First-principles data

magnesium antimonate (C2/m) by CHGNet 0.3.0+D3(BJ) (machine-learned potential) => K_0 107 GPa
Zr3TiV2Ge4 (Amm2) by PET-MAD-S 1.6 (machine-learned potential) => softest optical mode frequency at q = 0 (negative if unstable) 83.34 cm-1
Ti2Cr2C3N (R-3m) by HSE06 => formation energy from the elements -0.4 eV/atom
Na2H4InO4F (P4/nmm) by LDA (remark: doubtful) => directionally averaged hole effective mass (harmonic mean) 4.694 mₑ